Simulation summary

In2Al6As6BiSb [Cm]; PBEsol+D3 (remark: doubtful: it includes the strain energy of another functional's geometry); energy of mixing from InAl3As3Sb and InAl3As3Bi in the P3m1 structure: 0.177 meV/atom